According to r²SCAN, InAu<sub>2</sub>Lu<sub>2</sub> [P4/mbm] (remark: not checked against measurements; the lattice has imaginary phonons at 295 K in one or more functionals) has an In s-state weight in the summed PDOS at E<sub>F</sub> of 1 % and an In p-state weight in the summed PDOS at E<sub>F</sub> of 16 %.